{"compound": "Nb2VMo", "space_group": "Fm-3m", "system": "(110) surface, 6.7 Å film", "method": "r2SCAN meta-GGA", "surface formation energy [J/m^2]": 2.56}
{"compound": "AcOBr (actinium oxybromide)", "space_group": "No. 129", "system": "(100)-oriented surface, slab thickness = 8.5 Å", "method": "HSE06 hybrid DFT", "surface formation energy [J/m^2]": 0.61}
{"compound": "(11-20)-oriented InSbO3 surface", "space_group": "No. 160", "system": "slab thickness = 11.9 Å", "method": "r2SCAN meta-GGA", "remark": "doubtful: it includes the strain energy of another functional's geometry", "surface formation energy [J/m^2]": 0.99}
{"compound": "(10-11)-oriented MgBe2N2 surface", "space_group": "No. 164", "system": "slab thickness = 6.8 Å", "method": "HISS", "remark": "doubtful: it includes the strain energy of another functional's geometry", "surface formation energy [J/m^2]": 1.24}
{"compound": "ZrW2MoN2", "space_group": "P4mm", "system": "(110) surface, 4.3 Å film", "method": "DFT (PBEsol)", "surface formation energy [J/m^2]": 1.84}
{"compound": "MnNi3Ga2", "space_group": "P-3m1", "system": "(10-10) surface, 10.5 Å film", "method": "vdW-DF2", "remark": "doubtful: it includes the strain energy of another functional's geometry", "surface formation energy [J/m^2]": 0.96}
{"compound": "Ba4PoI4", "space_group": "C2/m", "system": "(001) surface, 10.4 Å film", "method": "HSE06 hybrid DFT", "remark": "doubtful: it includes the strain energy of another functional's geometry", "surface formation energy [J/m^2]": 0.11}
{"compound": "(010)-oriented ordered NaCl0.8Br0.2 surface", "space_group": "No. 12", "system": "slab thickness = 4.0 Å", "method": "PBEsol+D3(BJ)", "remark": "doubtful: it includes the strain energy of another functional's geometry", "surface formation energy [J/m^2]": 0.44}
{"compound": "LaNi2GeN", "space_group": "Cmcm", "system": "(100) surface, 5.5 Å film", "method": "HSE06 hybrid DFT", "remark": "doubtful: it includes the strain energy of another functional's geometry", "surface formation energy [J/m^2]": 1.70}
{"compound": "(0001)-oriented TaSn2 surface", "space_group": "No. 181", "system": "slab thickness = 12.3 Å", "method": "HSEsol+SOC", "remark": "doubtful: it includes the strain energy of another functional's geometry", "surface formation energy [J/m^2]": 1.50}
{"compound": "(001)-oriented MgFe4Sn6 surface", "space_group": "No. 121", "system": "slab thickness = 9.5 Å", "method": "SevenNet-0 (machine-learned potential)", "surface formation energy [J/m^2]": 0.90}
{"compound": "(100)-oriented orthorhombic perovskite zinc metagermanate surface", "system": "slab thickness = 5.1 Å", "method": "HSE06 hybrid DFT", "surface formation energy [J/m^2]": 0.92}
{"compound": "(11-20)-oriented Zr2Pd3NiAl2 surface", "space_group": "No. 156", "system": "slab thickness = 8.4 Å", "method": "DFT (PBEsol)", "surface formation energy [J/m^2]": 1.94}
{"compound": "AlSb (aluminium antimonide)", "space_group": "No. 136", "system": "(100)-oriented surface, slab thickness = 11.2 Å", "method": "MACE-MPA-0 (machine-learned potential)", "surface formation energy [J/m^2]": 0.26}
{"compound": "Ba3LaS4", "space_group": "P2/c", "system": "(110) surface, 11.1 Å film", "method": "HISS", "remark": "doubtful: it includes the strain energy of another functional's geometry", "surface formation energy [J/m^2]": 0.60}
{"compound": "(001)-oriented Ra2GeO4 surface", "space_group": "No. 139", "system": "slab thickness = 13.3 Å", "method": "HSE12s", "remark": "doubtful: it includes the strain energy of another functional's geometry", "surface formation energy [J/m^2]": 0.21}